Simulation summary

At the PBEsol on HSE06 geometries level, Si on Hf's site next to Ti on Hf's site in monoclinic HfO2 (space group P21/c) (charge +1, spin 1/2, about C1 symmetry, nucleus: O with 3 Hf at 2.07 to 2.18 Å and 1 O at 2.16 Å, 2.16 Å from the atom with the most spin) (remark: a lower, rearranged state exists) shows an isotropic part of the ¹⁷O hyperfine tensor of -50.4 MHz, an anisotropic part b of the ¹⁷O hyperfine interaction (A∥ = a<sub>iso</sub> + 2b) of -68.2 MHz, a ¹⁷O quadrupole coupling constant of -5.76 MHz and a spin density integrated over the atom's Voronoi cell of 0.431 electrons.